decomposition of adsorbed Mo(C₆H₆)(CO)₃ to adsorbed Mo(C₆H₆)(CO)₂ and adsorbed CO on the Mo(110) surface; optB88-vdW//rev-vdW-DF2 (remark: the same calculation in rev-vdW-DF2 missed its lab check; it probably has a faster way to split); activation energy (Ea) relative to the adsorbed reactant state 0.49 eV; transition-state energy relative to the gas-phase reactant -4.57 eV
reaction Ru(cymene)(chd)* → Ru(chd)* + cymene* on Ru(0001) precovered with 0.6 cymene per nm², 1.59 nm² cell, chd: 1,3-cyclohexadiene, cymene: p-cymene; r²SCAN+rVV10//rev-vdW-DF2 (remark: the same calculation in rev-vdW-DF2 missed its lab check on clean surfaces' barriers; the barrier may be too high, as the path starts above the reactants' lowest state); activation energy (Ea) relative to the adsorbed reactant state 0.99 eV